First-principles data

crystal	symmetry	system	method	remark	result
YTe	No. 194	-	DFT-PBE	-	DOS within ~0.2 eV of EF 0.745 states/eV per atom; ⟨vF⟩ 3.622 10⁵ m/s
PtNi3GeSi3	No. 6	-	PET-OMat-S (machine-learned potential)	-	heat of formation -0.46 eV atom⁻¹
In5GaAlN7	No. 160	ε_biax = -1.2% in the (0001) plane	GFN1-xTB (tight binding)	-	V/N 15.7 Å³/atom
Sc5AlN6	C2/m	-	DFT-r2SCAN	-	V/N 10.9 Å³/atom
In2GaAlO6	No. 146	uniaxial strain ∥ [11-20]: +3%, transverse dimensions constant	HSE06@PBE	-	theoretical Eg 3.48 eV
InBi	F-43m	+2% biaxial strain in the (110) plane	DFT-PBEsol	doubtful	DOS within ~0.2 eV of EF 0.105 states/eV per atom; E_strain 4.423 meV atom⁻¹
GeSbCl	P3m1	-	DFT-PBEsol	-	theoretical Eg 0.00 eV
Ni2Cu2CdGe	No. 187	-	revPBE	-	theoretical Eg 0.00 eV